First-principles data

Within hybrid DFT (HSE06), Si incorporated on the Ti sublattice (Si_Ti) in tetragonal O3PbTi [P4mm] (remark: this charge state isn't settled) is found to have a distance from the Si atom to its nearest neighbour, O (charge +2) of 1.63 Å and a displacement of the Si atom from the lattice site (charge +2) of 0.02 Å.